compound, symmetry, theory, result
NaPtCd2, Fm-3m, DFT-r2SCAN, "electrons per atom (filled shells, Pt 5d) 9.4; band centre from the Fermi level (filled shells, Pt 5d) -2.77 eV; electrons per atom (filled shells, Cd 4d) 10; band centre from the Fermi level (filled shells, Cd 4d) -9.08 eV"
MgFeV(P2O7)2, P1, r²SCAN+U, "electrons per atom (filled shells, O 2p) 5.1; band centre from the valence band top (filled shells, O 2p) -4.37 eV"
MgAg4Zn2Ga2, C2/m, DFT-r2SCAN, "electrons per atom (filled shells, Ga 4p) 2.9; band centre from the Fermi level (filled shells, Ga 4p) -3.69 eV"
CaGaAlSe4, P4/nbm, r²SCAN+rVV10, "electrons per atom (filled shells, Ga 4s) 1.0; band centre from the valence band top (filled shells, Ga 4s) -6.89 eV; electrons per atom (filled shells, Ga 4p) 1.8; electrons per atom (filled shells, Al 3p) 1.6; electrons per atom (filled shells, Se 4p) 4.7; band centre from the valence band top (filled shells, Se 4p) -2.02 eV"